First-principles data

Task: estimate the LDA result for GeIr3 in I4/mcm, No. 140 (remark: doubtful: it includes the strain energy of another functional's geometry).
Answer: heat of formation -0.07 eV atom⁻¹

Task: estimate the MACE-MPA-0 (machine-learned potential) result for Cu2SSnTe2 in Cmc2_1, No. 36.
Answer: heat of formation -0.20 eV atom⁻¹